Simulation summary

Cr₃WTi₂C₆ (space group C2/m, monoclinic) (-4.5% strain applied along the [010] axis) was studied in PBEsol+DMFT, where its largest lasting moment of a d shell in the paramagnet equals 0.916 μB, its largest instantaneous moment of a d shell equals 2.084 μB and its mass enhancement of the quasiparticles equals 1.811. Within DFT (r2SCAN), AuCu₂GeTe₄ (space group Aem2, orthorhombic) is found to have a density of 6.866 g/cm³, a mean distance to the nearest neighbour of 2.580 Å, a lattice constant a of 8.462 Å, a lattice constant b of 8.473 Å and a lattice constant c of 12.24 Å. Li₂GeTe₃ (space group P1, triclinic) was studied in hybrid DFT (HSE06) (remark: doubtful: it includes the strain energy of another functional's geometry), where its energy relative to the Imm2 order equals 42.58 meV/atom. Ca₃Cu₂Hg₂P₄ (space group P-3m1, trigonal) was studied in DFT-PBEsol (remark: doubtful: the gap is so narrow that the bands may be crossed or inverted), where its computed smallest direct gap equals 0.261 eV.